* ThNCl (space group R$\bar{3}$m, No. 166): r2SCAN+rVV10 computed least direct gap 2.34 eV
* TlCuThSe$_{3}$ (space group Cmcm, No. 63): HSE06 hybrid DFT computed least direct gap 2.42 eV
* Cs$_{2}$Mg$_{2}$W$_{3}$O$_{12}$ (space group P2$_{1}$3, No. 198): r2SCAN meta-GGA computed least direct gap 5.40 eV
* SbO(AsO$_{4}$) (space group Pnma, No. 62): HSE06 hybrid DFT computed least direct gap 3.41 eV